Formula  Symmetry  Method  Remark  Result
orthorhombic FeGeF8  No. 31  r2SCAN+U+rVV10  -  ΔE_f -2.28 eV per atom
hexagonal RbBi2  No. 194  PBE  -  ΔE_f -0.28 eV per atom
MgB2C2  Pnnm  HSE06  -  calculated smallest valence-to-conduction band separation at the same k-point 2.62 eV
Si5As3H  C2/m  G0W0 with the Wannier-Mott model (from r2SCAN)  with the binding by the Wannier-Mott model  calculated G0W0+BSE optical gap 1.77 eV